Simulation summary

BiSb₃I₁₂ [R3] | AM05 (remark: doubtful: it includes the strain energy of another functional's geometry) | mixing enthalpy with respect to R3̄ BiI₃ and R3̄ SbI₃: 0.364 meV per atom